Computed values

Q: What does r²SCAN+rVV10 give for the reaction Ni(TMEDA)* + 2 Cl* → NiCl2(TMEDA)(g) (TMEDA = tetramethylethylenediamine) at the added Ni atom (originally bonded to 4 Cl) on NiCl2(10-14) with a single extra NiCl2 formula unit (1.44 nm² cell) (remark: not checked against measurements)?
A: The desorption energy (E_des) of the etch product is 1.95 eV.

Q: What does RPBE//r²SCAN+rVV10 give for the reaction AsH3(g) → AsH2* + H* (dissociative adsorption; AsH2 goes to the Al atom and H to the N atom) at two bonded surface atoms (bare Al and bare N) on clean (10-10)-oriented AlN surface (1.23 nm² cell) (remark: not checked against measurements)?
A: The energy of adsorption of the unreacted species (exothermic taken as negative) is -0.40 eV and the product energy relative to the isolated reactants is -1.63 eV.

Task: estimate the r²SCAN+rVV10 result for the band of the rock of CH3 bonded to three Ru (the higher in wavenumber of 2 such; one mode per cell) at the reacting site after the step GaMe3 → GaMe2* + Me* on bare Ru(0001) (1.0 nm² cell) (remark: such values missed their lab check in r2SCAN+rVV10; the product may have lower forms).
Answer: harmonic frequency 472 cm-1 and harmonic frequency with H replaced by D 355 cm-1

Q: What does HSE06 on r²SCAN geometries give for an O atom (bonded to 1 In and 3 Zn at 1.98 to 2.05 Å) in non-crystalline In-Zn oxide of metal composition In:Zn = 1:2 (defect-free, quenched sample 6) (remark: such values missed their lab check; a learned potential made the glass)?
A: The NQCC C_Q for ¹⁷O is -2.27 MHz.

Q: What does r²SCAN+rVV10 give for a regular Si-O bond near the interface of nitrided SiO2 on Si(001) (0.9 Å into the amorphous SiO2 from interface 1, total charge 0, reaction: among the atoms of Si-O + H2O, a step that breaks O-H and forms Si-O and O-H) (remark: one path at one site in one model; not checked against measurements)?
A: The EFS − E(site⁰) − E(H2O, gas) is 1.13 eV.

Q: What does B3LYP-D4/C-PCM with 12 explicit outer waters give for Ni(C2H8N2)3²⁺ (aq) (octahedral, triplet, ligand bound by 6 amine N; ligand, in any protonation state: ethylenediamine)?
A: The average Ni–N(amine) bond length is 2.147 Å, the number of H-bonds donated to outer-shell waters is 3 and the hydrogen-bond number NHB (donor: outer waters, acceptor: solute) is 0.00.

Q: What does r²SCAN give for a nearest-neighbor Na_Zn–Ag_Zn pair in ZnO (in its lowest form at each charge) (remark: a doubtful electronic state; not checked against measurements)?
A: The relaxation volume ΔV_rel of the 0 charge state is 10.1 Å³, the rate of change of formation energy with (001) in-plane biaxial tensile strain at charge 0 is -88 meV/%, the lowest slope of formation energy vs. tensile strain among defect orientations, uniaxial stress along [100], charge 0 is -27 meV/% and the strain sensitivity of the defect formation energy under [100] uniaxial tensile stress, signed maximum over orientations (q = 0) is -15 meV/%.

Task: estimate the HSE result for a nearest-neighbor Li_i–La_Hf pair in monoclinic HfO2 (charge +1, spin 1/2, about C1 symmetry, nucleus: Hf with 7 O at 2.01 to 2.21 Å, 2.21 Å from the atom with the most spin).
Answer: atomic spin population (Voronoi partitioning) -0.005 electrons and d-orbital spin population in the atom's PAW sphere -0.004 electrons